Simulation summary

MgZnScAs2 [P3m1] was studied in HISS (remark: doubtful: it includes the strain energy of another functional's geometry), where its mixing enthalpy with respect to P-3m1 Mg2ScAs2 and P-3m1 Zn2ScAs2 equals -3.898 meV atom⁻¹.
Mg5ZnSc3As6 [R3] was studied in HISS (remark: doubtful: it includes the strain energy of another functional's geometry), where its mixing enthalpy with respect to P-3m1 Mg2ScAs2 and P-3m1 Zn2ScAs2 equals -4.594 meV atom⁻¹.